First-principles data

compound; symmetry; case; functional; remark; interaction energy of the pair (negative for attraction) [eV]
Li2H2Zn2C2SeO7; Pm; mid pair; MACE-MPA-0 (machine-learned potential); -; -0.061
YZr5Ti6Ir6; P-1; distant pair; r2SCAN+D3(BJ); doubtful: it includes the strain energy of another functional's geometry; 0.004
Mg2Zn5CdSe8; P1; close dopant pair; PET-OMAD-S (machine-learned potential); -; -0.052
Sr2Cd11C13N26; P-1; close dopant pair; HISS; doubtful: it includes the strain energy of another functional's geometry; 0.018
PdB11Si4; P1; close dopant pair; GGA-PBEsol; doubtful: the reference from which the result counts may be unsound; -4.166
Rh3Al2Pt22; P1; close dopant pair; HSE; doubtful: it includes the strain energy of another functional's geometry; 0.254
PdSi7O16; P1; far pair; r2SCAN+D3(BJ)-ATM; doubtful: it includes the strain energy of another functional's geometry; -0.299
Ag4Zn2Sn2S2Te5I; P1; close pair; r²SCAN; doubtful; -0.546
Ti8MoSi3C3; Cm; mid pair; r²SCAN; doubtful: the reference from which the result counts may be unsound; -0.026
Ge3Bi10Se2Te21; Cm; mid pair; GAM; doubtful: it includes the strain energy of another functional's geometry; -0.336
Hg6Zn3TeS5Se3; Cm; far pair; PBEsol0; doubtful: it includes the strain energy of another functional's geometry; -0.165
BaAl4SeS6; P1; distant pair; HSE; doubtful: the reference from which the result counts may be unsound; -0.042